r²SCAN predicts that IrZn₈ (I4/mmm, tetragonal) has an interband ε2 (3 eV) of 15 and an interband ε2 (5 eV) of 5.8. r²SCAN predicts that Ca₂Ir₂Ga₃Al (Cm, monoclinic) has an interband ε2 (0.5 eV) of 45, an interband ε2 (0.75 eV) of 28, an interband ε2 (1 eV) of 27, an interband ε2 (1.25 eV) of 22, an interband ε2 (1.5 eV) of 21 and an interband ε2 (2 eV) of 11.